Computed values

CaTiIr2Ge (I-4m2), (100) surface, 8.1 Å film by r2SCAN meta-GGA → computed energy band gap 0.00 eV
titanium trisulphide (TiS₃) (#11), copper atom occupying a titanium lattice site, 1 in every 8 substituted by optPBE-vdW (remark: doubtful: the moment doesn't fit the electron count, so bands are partly filled on this k-mesh) → total magnetic moment per cell 0.525 Bohr magnetons, maximum spin magnetic moment on a single atom 0.058 Bohr magnetons
MgSc₁₄Hf (#123), neutral vacant scandium site (site 5 of 5), 32 atoms per supercell, pure elements as reference by MACE-MPA-0 (machine-learned potential) → formation enthalpy 1.71 eV
(100)-oriented BaCu₂Sb₂ surface (#129), film 4.6 angstroms in thickness by HSE06 hybrid DFT (remark: doubtful: it includes the strain energy of another functional's geometry) → E_surf 0.61 J m-2